DFT results

formula & space group & theory & result \\
\hline
Sr3CuSn3 & C2/m, #12 & DFT (r2SCAN) & electrons per atom (filled shells, Cu 3d) 9.8; band centre from the Fermi level (filled shells, Cu 3d) -2.64 eV; electrons per atom (filled shells, Sn 5s) 1.6; band centre from the Fermi level (filled shells, Sn 5s) -7.12 eV; electrons per atom (filled shells, Sn 5p) 3.6; band centre from the Fermi level (filled shells, Sn 5p) -1.79 eV \\
Sc4Rh2Ag & R-3m, #166 & DFT (r2SCAN) & energy of formation -0.65 eV/atom \\
FeNi6Ag & P4/mmm, #123 & DFT (r2SCAN) & interband ε2 (0.5 eV) 52; interband ε2 (0.75 eV) 40; interband ε2 (1 eV) 39; interband ε2 (1.25 eV) 39; interband ε2 (1.5 eV) 34; interband ε2 (2 eV) 23 \\
Zr6NbBi2 & P-62m, #189 & DFT (r2SCAN) & interband ε2 (0.5 eV) 76; interband ε2 (0.75 eV) 59; interband ε2 (1 eV) 41; interband ε2 (1.25 eV) 33; interband ε2 (1.5 eV) 26; interband ε2 (2 eV) 23 \\
MgNiRh2 & I-4m2, #119 & DFT (r2SCAN) & mean Bader charge (Mg) 1.60 e; mean Bader charge (Ni) -0.23 e; mean Bader charge (Rh) -0.68 e \\
TmFe4Ge2 & P42/mnm & DFT (r2SCAN) & states at the Fermi level per eV per atom of its element (Tm 5d) 0.35; states at the Fermi level per eV per atom of its element (Fe 3d) 0.55; states at the Fermi level per eV per atom of its element (Ge 4s) 0.020; states at the Fermi level per eV per atom of its element (Ge 4p) 0.31 \\
Dy4RhCd & F-43m, #216 & DFT (r2SCAN) & electrons outside the atoms per formula unit 0.05 \\
CrCl3 & C2/m & r2SCAN+U+rVV10 & electron mass (at 8° from [101]) 2.5 m_e; electron mass (along b) 7.7 m_e; electron mass (at 9° from [10−1]) 8.4 m_e \\
Ni14SiP & P4/mmm, #123 & DFT (r2SCAN) & plasma frequency 3.64 eV; rms Fermi velocity 2.01 ×10⁵ m/s; resistivity times mean free path 10.1 ×10⁻¹⁶ Ω m²; lowest plasma frequency 3.51 eV; highest plasma frequency 3.70 eV; resistivity times mean free path along best axis 9.71 ×10⁻¹⁶ Ω m² \\
La12Ni6Sn & Im-3, #204 & DFT (r2SCAN) & electrons per atom (filled shells, Sn 5s) 1.4; band centre from the Fermi level (filled shells, Sn 5s) -7.20 eV; electrons per atom (filled shells, Sn 5p) 3.0; band centre from the Fermi level (filled shells, Sn 5p) -1.81 eV \\
Sr2ZnBr6 & P21/c, #14 & hybrid DFT (HSE06) & calculated least direct gap 4.88 eV; calculated band gap with spin-orbit coupling 4.84 eV \\
Ni3Te4Se2 & C2/m & DFT (r2SCAN) & states at the Fermi level per eV per atom of its element (Ni 3d) 0.60; states at the Fermi level per eV per atom of its element (Te 5s) 0.032; states at the Fermi level per eV per atom of its element (Te 5p) 0.42; states at the Fermi level per eV per atom of its element (Se 4p) 0.43 \\
Ba2Mg4Ge3Bi & P-4m2, #115 & DFT (r2SCAN) & electrons per atom (filled shells, Bi 6s) 1.9; band centre from the Fermi level (filled shells, Bi 6s) -11.31 eV; electrons per atom (filled shells, Bi 6p) 4.2; band centre from the Fermi level (filled shells, Bi 6p) -2.90 eV \\
VF3·2H2O & P21/c, #14 & r2SCAN+U+rVV10 & elastic constant (C44) 16.3 GPa; elastic constant (C55) 38.2 GPa; elastic constant (C66) 20.0 GPa; elastic constant (C15) -10.4 GPa; elastic constant (C25) -5.7 GPa; elastic constant (C35) -2.8 GPa \\
Y2Ag2Sn3 & Cmcm & DFT (r2SCAN) & plasma frequency 2.69 eV; rms Fermi velocity 5.06 ×10⁵ m/s; resistivity times mean free path 37.2 ×10⁻¹⁶ Ω m²; lowest plasma frequency 1.69 eV; highest plasma frequency 3.09 eV; resistivity times mean free path along best axis 29.3 ×10⁻¹⁶ Ω m² \\
RbIn2SnBr5 & Cmc21, #36 & r2SCAN+rVV10 & calculated least direct gap 2.21 eV; calculated band gap with spin-orbit coupling 2.05 eV \\
LaNi2Ga3 & Cmcm & DFT (r2SCAN) & reflectance (450 nm) 48 %; reflectance (550 nm) 53 %; reflectance (633 nm) 53 %; reflectance (650 nm) 53 % \\
Fe3Rh & Immm, #71 & DFT (r2SCAN) & site moments (Rh) 1.00 μB \\
LaZr2Pd9 & P4/mmm, #123 & DFT (r2SCAN) & plasma frequency 3.32 eV; rms Fermi velocity 7.79 ×10⁵ m/s; resistivity times mean free path 36.2 ×10⁻¹⁶ Ω m²; lowest plasma frequency 3.13 eV; highest plasma frequency 3.42 eV; resistivity times mean free path along best axis 32.0 ×10⁻¹⁶ Ω m² \\
PdAu3Sn6 & P3m1 & DFT (r2SCAN) & shear modulus 17.6 GPa; Young's modulus 49.2 GPa; Poisson ratio 0.40; density 9.91 g/cm³; hydrostatic bulk modulus 82.8 GPa; universal anisotropy index 0.31 \\
NiPdS4 & C2/c, #15 & r2SCAN+rVV10 & interband onset 0.41 eV; sunlight absorbed by an opaque piece 62 %; daylight through a 10 nm film 44 %; width of hyperbolic range 0.00 eV; mean interband ε2 from 800 to 2500 nm 12 \\
Y3Rh2PtSn3 & P-62m & DFT (r2SCAN) & states at Fermi level with spin-orbit coupling 0.51 per eV per atom \\
MnGe2F6 & C2/c, #15 & r2SCAN+U+rVV10 shifted to the HSE06 gap & onset of direct absorption at 1 per μm 5.08 eV; calculated onset above band gap 0.28 eV; onset of direct absorption at 10 per μm 5.49 eV; direct absorption at 589 nm 0.00 per μm; efficiency of an ideal solar cell 0.5 μm thick by direct absorption 0.0 % \\
C4H12Br4Se2Te & P21/c, #14 & r2SCAN+rVV10 & shear modulus 4.0 GPa; Young's modulus 10.7 GPa; Poisson ratio 0.33; density 3.12 g/cm³; hydrostatic bulk modulus 9.6 GPa; universal anisotropy index 4.3 \\